First-principles data

When Sr3CaHf4O12 (space group P4/mmm) is calculated with DFT-HSE06, the density is 7.22 g/cm³ and the energy above competing phases is 73 meV/atom.
We ran DFT-r2SCAN on LuYO3 (space group Pnma) and found that its density is 7.69 g/cm³, its energy above competing phases is 74 meV/atom and its cohesive energy is 7.19 eV/atom.
When TaFe$_{3}$Ni$_{12}$ (space group P4/mmm, no. 123) is calculated with DFT-r2SCAN, the density is 9.79 g/cm³, the energy above competing phases is 20 meV/atom, the cohesive energy is 5.02 eV/atom and the states at Fermi level is 0.55 per eV per atom.
We ran r2SCAN+rVV10 on beta-Al$_{2}$Te$_{3}$ and found that its density is 4.36 g/cm³, its energy above competing phases is -19 meV/atom and its cohesive energy is 3.53 eV/atom. When Al2Te3 (phase not stated) is measured, the density is 4.5 g/cm³ (300 K) and the cohesive energy is 3.36 eV per atom (heats of formation).
We ran r2SCAN+rVV10 on Hf$_{4}$Cd$_{2}$N (space group Fd-3m, no. 227) and found that its density is 12.59 g/cm³, its energy above competing phases is 136 meV/atom, its cohesive energy is 5.42 eV/atom and its states at Fermi level is 0.59 per eV per atom.
When La$_{5}$B$_{2}$ (space group C2/c, no. 15) (treated as non-magnetic) is calculated with DFT-r2SCAN, the density is 6.30 g/cm³, the cohesive energy is 4.54 eV/atom and the states at Fermi level is 0.79 per eV per atom.
We ran r2SCAN+rVV10 on Ag$_{2}$HgGeTe$_{2}$S$_{2}$ (space group Pmn2$_{1}$, no. 31) and found that its density is 6.21 g/cm³, its energy above competing phases is 37 meV/atom and its cohesive energy is 2.97 eV/atom.
We ran r2SCAN+rVV10 on VSbO4 (space group Pbcn) and found that its density is 5.00 g/cm³, its energy above competing phases is 90 meV/atom and its cohesive energy is 5.24 eV/atom. In the lab, VSbO4 (P42/mnm) shows a density of 5980 kg/m³.